At the r²SCAN+rVV10 on rescaled rev-vdW-DF2 geometries level, substitutional Ga on one Al site 4.0 Å below the Al-terminated Al3Ta(110) surface (remark: the same calculation in rev-vdW-DF2 missed its lab check on pure metals) shows a ΔE for host + GaH3(g) → host with Ga in place of one Al + 3/2 H2(g) + Al(s) of -1.50 eV.
According to r²SCAN, the Si-S complex formed by replacing two Cu atoms with one Si and one S in copper [Fm-3m] (108-site supercell, pair separation 5.24 Å, ideal site separation 5.05 Å, 1 common host neighbor) has a change in total relaxation volume on association of the two defects of -0.1 Å3, a largest shift in position of any host atom of 0.07 angstrom, a Bader charge on Si of 0.13 e, a d_min(Si-Cu) of 2.48 angstrom, an offset Δr(Si) from the lattice site of 0.04 angstrom and a Bader charge on S of -0.75 e.
At the r²SCAN level, an In atom (bonded to 5 O; 3.48 Å from the defect) at an O vacancy holding two H (charge 0; as two H on metals; the missing O was bonded to 1 In, 1 Ga and 2 Zn; nearest metals Zn at 2.0 Å, Zn at 2.0 Å, Ga at 2.5 Å, In at 2.8 Å and Zn at 3.1 Å) in amorphous multicomponent oxide with In, Ga and Zn cations in a mole ratio of 2:1:2 (remark: not checked against measurements; a learned potential made the glass; includes a lasting rearrangement of the glass; with the core hole its sign may differ) shows an initial-state In 1s core-level binding energy shift relative to the In average in the defect-free film of -0.10 eV and an initial-state In 1s core-level shift (CLS) from the same atom's binding energy in the pristine structure of -0.07 eV.
According to r²SCAN ΔSCF on r²SCAN+rVV10 geometries, a C atom (bonded to 2 H, N and C; C-N 1.46 Å, C-C 1.51 Å; one of 2 alike) of intact adsorbed NEt3 on (2×2)-O/Ru(0001) (0.25 ML, hcp hollow) (0.99 nm⁻² coverage) (remark: not checked against measurements) has a core-level C 1s binding-energy shift (relative to C bonded to 2 H, N and C in gaseous NEt3, after adding the adsorbate-free surface's work function) of -0.48 eV, an initial-state part of the C 1s shift (relative to C bonded to 2 H, N and C in gaseous NEt3, after adding the adsorbate-free surface's work function) of 1.37 eV and a final-state (screening) part of the C 1s shift (relative to C bonded to 2 H, N and C in gaseous NEt3, after adding the adsorbate-free surface's work function) of -1.85 eV.
At the r²SCAN-D4//ωB97X-D3(BJ) level, the ionizing collision of an electron with a free SnHF2 molecule producing SnF2 + H⁺ + 2e (remark: not checked against measurements) shows a thermochemical onset at 0 K of 14.54 eV.
At the ωB97M-V//r²SCAN+rVV10 level, C2H2 precursor or reactant on a fluorinated monoclinic HfO2(-111) surface with 18.3 fluorine atoms per nm² (non-dissociative adsorption, θ = 0.76 nm⁻²) (remark: not checked against measurements; the surface is metastable, as it has a lower form) shows a ΔE_ads (negative means binding) of -0.42 eV.
At the r²SCAN level, a free-standing 1.98 nm thick (110) film of CuAl2 [I4/mcm] (19 atomic layers, both faces Al-terminated and cut 0.77 Å above the next Cu layer, 300 K, current along [001]) (remark: not checked against measurements) shows a width-normalized ballistic conductance of 26.0 G₀/nm, a Sharvin conductance per unit area of 1.02 ×10¹⁵ S/m², a per-area ballistic conductance ratio (G/A)/(G/A)_bulk of 0.913 and a conductivity ratio σ/σ_bulk assuming equal, constant relaxation times of 0.791.
At the HSE level, the H2O/2OH defect from one additional water molecule in reduced-density a-InGaZnO4 (4.75 g/cm³) (at a site beside a void where it rests at charge 0 as two hydroxyls, with O bonded to Ga at 1.84 Å, In at 2.45 Å, and O bonded to Zn at 1.92 Å, In at 2.25 Å) (remark: a learned potential made the glass; not checked against measurements, and a related check on crystals missed; one site in one model) shows a ΔE(molecule → 2 OH) of -0.36 eV.
At the DD-PBE0 on HSE06 geometries level, Be on Si's site in α-quartz SiO2 [P3221] (charge -1, spin 1/2, about C1 symmetry, nucleus: Be with 4 O at 1.55 to 1.65 Å, part of the defect, 1.65 Å from the atom with the most spin) shows a ⁹Be Fermi contact parameter of 4.81 MHz, a ⁹Be dipolar HFC constant A_dip (A∥ = A_iso + 2A_dip) of 1.01 MHz, a ⁹Be nuclear quadrupolar coupling constant CQ of 0.92 MHz and an integrated spin magnetization in the atom's Voronoi volume of -0.014 electrons.
At the r²SCAN+rVV10 level, AlN(0001), with NH2 on three in four of the top Al atoms and NH3 on the rest, after replacing 1.0 NH2 per nm² by F (1.00 nm² cell) (remark: the polar slab has an unscreened field) shows a VBM of the upper half of the slab vs. vacuum of -5.41 eV and a CBM of the slab's upper half vs. vacuum of -1.00 eV.
At the transition-state theory on optB88-vdW//r²SCAN+rVV10 level, the reaction MoCp2H2 → MoH(C5H5)2* + H* (MoCp2H2 = bis(cyclopentadienyl)dihydridomolybdenum) on bare C54-TiSi2(001) (1.57 nm² cell, gas at 10 Pa) (remark: r2SCAN+rVV10 missed its lab check on sticking probabilities; a higher saddle may lie on the way; the adsorbed molecule has a nearly broken bond; the slab has a lower form) shows a kB T² d ln k/dT for the reaction from the adsorbed state at 250 °C of 0.29 eV and a decadic logarithm of the rate coefficient in s⁻¹ for reaction out of the adsorbed state at 250 °C of 10.8.
At the r²SCAN+rVV10 level, TiO2 (anatase, 8 f.u.) with Al on 1 of the Ti sites and 1 Li in interstitial positions (stress-free P222 structure, lowest-energy arrangement identified) (remark: not checked against measurements) shows an average distance from Ti to its bonded neighbors of 1.948 angstrom, a length of the shortest bond to any titanium atom of 1.915 angstrom, an effective CN of Ti atoms of 6, a maximum atomic displacement of Ti relative to its ideal position of 0.03 angstrom, an average distance from Al to its bonded neighbors of 1.905 angstrom and a length of the shortest bond to any aluminum atom of 1.904 angstrom.
According to r²SCAN-D4//PBE0-D3(BJ), the gas-phase reaction Zn(allyl)Me → ZnMe + allyl (remark: not checked against measurements) has a bond dissociation enthalpy (BDE) at 298 K of 214.3 kJ/mol.
At the optB88-vdW//rev-vdW-DF2 level, the reaction Ni(acac)2* → Ni(acac)* + acac* on Ni/Si-terminated NiSi(111) precovered with 1.3 acac per nm² (1.54 nm² cell, acac: acetylacetonate) (remark: the same calculation in rev-vdW-DF2 missed its lab check on clean surfaces' barriers; the saddle has no imaginary mode on a rigid slab; DFT didn't follow the whole path) shows an ETS − EIS, with the adsorbed reactant as initial state of 0.19 eV and a transition-state energy referenced to the vapour-phase reactant of -1.95 eV.
According to DD-PBE0, Cl occupying the oxygen site in amorphous 1:1:4 In-Ga-Zn oxide (at an O position whose bonds measured 1.97 and 1.97 Å to Zn and 2.08 and 2.48 Å to In before the defect was created) (remark: a learned potential made the glass; not checked against measurements; one site in one model; includes a lasting rearrangement of the glass) has a (+/-) defect level below the bottom of the conduction band of -0.64 eV.
At the optB88-vdW on rev-vdW-DF2 geometries level, an ordered monolayer of the thiol C8H18S (R-SH → RS* + H*, R = octyl, H* on a surface anion) on clean (111) facet of Cu2O (grafting density 4.84 molecules/nm², 3 per simulation cell) (remark: this kind of calculation missed its lab check; such changes were mostly too negative; a non-stoichiometric surface may be more stable; the molecules pull a cation off the surface, and may etch it) shows a surface-dipole contribution to the work function change on coating (vacuum-level step, no band bending) of -1.58 eV.
At the transition-state theory on optB88-vdW//r²SCAN+rVV10 level, the reaction O-H* + MoOCl4 → O-MoOCl3* + HCl at a full inhibitor layer of acetylacetone (enol) (bound by Hacac + OH* → C5H7O2* + H2O; 3.6 per nm²) on amorphous Al2O3 with 7.2 OH per nm² (1.11 nm² cell, gas at 10 Pa) (remark: not checked against measurements; from a constrained structure, not a true saddle; one patch of a glass that a learned potential made; the slab has a lower form; with estimated vibrations) shows a log10 of the reactive sticking coefficient at 400 °C of -12.2.
At the r²SCAN level, wurtzite GaN with Zn on 8.33% of the cation sites and Hf on 8.33% of the cation sites (stress-free, one quasi-random Ga40Zn4Hf4N48 cell, lowest unconstrained path found for polarization reversal in 48 formula units) (remark: not checked against measurements) shows a ferroelectric switching barrier of 96.8 meV per formula unit.
At the dielectric-dependent range-separated hybrid r²SCAN level, P adatom on free-standing monolayer 2H-WSe2 (remark: the same atoms are lower as another defect; such values missed their lab check) shows a (+/0) defect level above the top of the valence band of 0.48 eV, a (+/0) defect level below the bottom of the conduction band of 2.10 eV, a (+1/0) charge transition level relative to the vacuum level of -5.29 eV, a (0/-) defect level above the top of the valence band of 1.98 eV, a (0/-) defect level below the bottom of the conduction band of 0.60 eV and a (0/-1) charge transition level relative to the vacuum level of -3.79 eV.
According to r²SCAN, an O atom (bonded to 1 In and 3 Zn; to 1 In and 4 Zn without the defect; 3.40 Å from the defect) at interstitial H (charge +1; as a hydroxyl; nearest metals Zn at 2.3 Å, Zn at 2.3 Å, Zn at 2.5 Å, Zn at 2.5 Å and In at 2.6 Å) in amorphous indium-zinc oxide (1:3 In:Zn) (remark: not checked against measurements; a learned potential made the glass; without the cell's charged background, about 0.2 eV higher per unit of positive charge; with the core hole its sign may differ) has an initial-state O 1s core-level binding energy shift relative to the O average in the defect-free film of 0.17 eV and an initial-state O 1s core-level shift (CLS) from the same atom's binding energy in the pristine structure of 0.05 eV.
According to GGA-PBEsol, antipolar orthorhombic (Pbca) ZrO2 with Ga on 12.5% of the cation sites and Nb on 12.5% of the cation sites (stress-free, one quasi-random Zr24Ga4Nb4O64 cell) (remark: not checked against measurements) has a short lattice constant of the pseudocubic cell of 4.970 angstrom, a second-longest pseudocubic lattice parameter of 5.030 angstrom and a longest pseudocubic lattice constant of 5.195 angstrom.
According to HSE, a single O vacancy in the near-interface region of an amorphous Al2O3/(-201)-oriented β-Ga2O3 structure (6.0 Å into the β-Ga2O3 from interface 2, at a site bonded to 4 Ga) (remark: one site in one model; shallow levels aren't counted) has a stable charge with the Fermi level at the VBM of β-Ga2O3 of 2 e and a stable charge with the Fermi level at the CBM of β-Ga2O3 of 0.00 e.
According to optB88-vdW//rev-vdW-DF2, Mo(C6H6)(CO)3* dissociation into Mo(CO)3* and C6H6* on O-precovered Mo(110) (11.4 O/nm²) (supercell area of 1.75 nm²) (remark: this method puts whole depositions too far uphill; the layer rearranges into a higher form than its reference, and a lower one may exist; the layer has a lower arrangement that the search missed) has an energy change of the surface reaction, each species adsorbed on its own of 0.15 eV.
At the ωB97X-D3(BJ) level, gaseous TiCp(NMe2)3 (name: (cyclopentadienyl)tris(dimethylamido)titanium) shows a shortest Ti–C bond length (central atom to ligand) of 2.385 angstrom, a longest Ti(center)–C(ligand) distance of 2.414 angstrom, a shortest Ti–N bond length (central atom to ligand) of 1.905 angstrom, a longest Ti(center)–N(ligand) distance of 1.914 angstrom, a minimum Cp–Ti–N angle of 114 ° and a widest Cp-Ti-N bond angle of 118 °.